| Crystal | Space group | System | Theory | Remark | Result | measured |
|---|---|---|---|---|---|---|
| Ba2FeGe2O7 | P-421m | - | DFT-PBEsol | - | calculated largest energy gap near the Fermi level 1.050 eV; calculated occupied-unoccupied gap 0.000 eV | - |
| Ta$_6$VRu | I4/mmm | point defect Sn$_{\mathrm{V}}$, 1-in-4 replacement | DFT (r2SCAN) | - | substitution energy E$_{sub}$ 1.02 eV | - |
| Hf3Zr3NiBi2 | P31m | neutral Hf vacancy, 27-atom cell | DFT (r2SCAN) | - | maximum host-atom displacement 0.176 angstrom | - |
| PtAg2Cu3 | R3m | - | DFT-PBEsol | - | bulk modulus B$_0$ 164 GPa | - |
| Nb$_6$RuAu | Pm-3 | - | vdW-DF3-opt1 | - | electronic DOS in a window of about ±0.4 eV centered on the Fermi energy 0.851 states/eV per atom | - |
| FrCuO$_2$ | Cmcm | - | TM | doubtful: it includes the strain energy of another functional's geometry | formation energy -0.98 eV/atom | - |
| MgZr3Ti2 | P4/mmm | - | r2SCAN+SOC | - | electronic DOS in a window of about ±0.4 eV centered on the Fermi energy 1.038 states/eV per atom | - |
| YHf$_5$N$_6$ | C2/m | (010) slab, d$_{slab}$ = 4.8 Å | vdW-DF-cx | - | electronic DOS in a window of about ±0.2 eV centered on the Fermi energy 0.616 states/eV per atom | - |
| ordered LiTe$_{0.5}$S$_{1.5}$ | P2$_1$/c | (001) slab, d$_{slab}$ = 11.5 Å | rMS-RPBEl | - | valence band maximum below the vacuum level 5.40 eV | - |
| HgSnSe | P3m1 | (11-20) slab, d$_{slab}$ = 4.1 Å | hybrid DFT (HSE06) | - | γ$_{surf}$ 0.16 J/m^2 | - |
| YHOSe | P2$_1$/m | - | r2SCAN+D3(BJ) | - | calculated band gap E$_g$ 2.52 eV | - |
| In$_2$AlTe$_4$ | I-42m | - | AM05 | - | electronic DOS in a window of about ±0.4 eV centered on the Fermi energy 0.289 states/eV per atom | - |
| O1-NiO2 | P-3m1 | Zn substituting for Ni, 11.1% Zn | rVV10 | - | net spin magnetic moment per cell 2 μB; highest spin magnetic moment among all atomic sites 0.235 μB | - |
| Cd4ZnSTe4 | Imm2 | (100) surface, 4.4 Å film | vdW-DF3-opt1 | doubtful: it includes the strain energy of another functional's geometry | γ$_{surf}$ 0.33 J/m^2 | - |
| Cu$_5$AgO$_2$ | Cm | - | HSEsol | doubtful: it includes the strain energy of another functional's geometry | alloy formation enthalpy from the P-31m parent compounds Ag$_3$O and Cu$_3$O 40.51 meV atom⁻¹ | - |
| SiO$_2$ | C2/m | point defect Ag$_{\mathrm{Si}}$ (site 2 of 3), 1-in-12 replacement | MACE-MPA-0 (machine-learned potential) | - | substitution energy E$_{sub}$ 10.91 eV | - |
| MnCo2PdNi4 | P-4m2 | - | DFT-PBEsol | - | lattice parameter along the a axis 3.542 angstrom; lattice parameter c 7.121 angstrom; crystallographic density D$_x$ 9.554 g/cm3; average nearest-neighbor distance ⟨d$_{NN}$⟩ 2.485 angstrom; average distance from Pd to its 12 nearest neighbors 2.529 angstrom | - |
| CoNi$_3$ | R-3m | - | DFT (r2SCAN) | - | magnetic moment 1.03 μ_B/atom | Co0.25Ni0.75 (alloy, fcc, Fm-3m): saturation moment per atom 0.876 μB (298 K) |
| C15 TmIr$_2$ | - | point defect Zr$_{\mathrm{Tm}}$, 1-in-8 replacement | DFT-PBEsol | - | electronic DOS in a window of about ±0.4 eV centered on the Fermi energy 2.639 states/eV per atom; spin polarization P close to the Fermi level -71.60 %; net spin magnetic moment per cell 11.04 μB; highest spin magnetic moment among all atomic sites 1.446 μB | - |
| Sc$_5$Ir$_4$Pd | P4/mmm | - | DFT-PBEsol | - | Voigt–Reuss–Hill shear modulus 74.69 GPa; Hill Young's modulus E$_H$ 195.1 GPa; elastic modulus C$_{11}$ 280.2 GPa; elastic modulus C$_{12}$ 91.60 GPa; elastic modulus C$_{13}$ 132.4 GPa; elastic modulus C$_{33}$ 236.6 GPa | - |
| Y$_2$Ga$_2$Se | R-3m | (11-20) slab, d$_{slab}$ = 6.1 Å | hybrid DFT (HSE06) | - | work function Φ 3.73 eV | - |
| V$_5$Pd$_7$ | C2/m | (100) slab, d$_{slab}$ = 4.1 Å | hybrid DFT (HSE06) | - | calculated band gap E$_g$ 0.00 eV | - |
| TiMo$_3$S$_2$Se$_6$ | Cm | point defect N$_{\mathrm{S}}$ (next to 3 Mo), 1-in-4 replacement | HSE06+D3(BJ) | - | substitution energy E$_{sub}$ 2.46 eV | - |
| Tl2HfSe3 | P21/m | (010) surface, 7.9 Å film | hybrid DFT (HSE06) | - | calculated minimum vertical band gap 2.740 eV | - |
| AgAuInAlTe$_4$ | C2 | - | DFT-PBEsol | - | cell volume per atom 31.2 A^3/atom | - |
| Ag2Al | P21/m | (010) surface, 10.4 Å film | TM | - | work function Φ 4.15 eV | - |
| Cu2HgGeTe2S2 | Fmm2 | - | TASK | - | E$_{onset}$ (α = 10 μm⁻¹) 1.551 eV; optical reflectivity at a wavelength of 589 nm 32.16 %; real refractive index (589 nm) 3.153; optical extinction coefficient at a wavelength of 589 nm 1.159; real refractive index (193 nm) 2.150; optical extinction coefficient at a wavelength of 193 nm 1.542 | - |
| MoCo2 | Cmcm | (001) surface, 6.1 Å film | WC | - | calculated band gap E$_g$ 0.00 eV | - |
| A15 Nb$_3$Sn | - | point defect Pt$_{\mathrm{Nb}}$, 1-in-24 replacement | SOGGA | doubtful: it includes the strain energy of another functional's geometry | substitution energy E$_{sub}$ -1.14 eV | - |
| PdCu$_3$ | P6$_3$/mmc | neutral point defect N$_{\mathrm{i}}$, palladium-rich, 24 atoms/cell | DFT (r2SCAN) | doubtful | defect formation energy 1.43 eV | - |
| rhombohedral BiAlO3 | R3c | Cu substituting for Al, 1 in 8 | HLE17 | - | calculated largest energy gap near the Fermi level 2.785 eV; calculated occupied-unoccupied gap 0.792 eV | - |
| Mn$_2$Ni$_4$Zn$_3$ | C2/m | (110) slab, d$_{slab}$ = 9.9 Å | DFT (LDA) | doubtful: it includes the strain energy of another functional's geometry | γ$_{surf}$ 2.85 J/m^2 | - |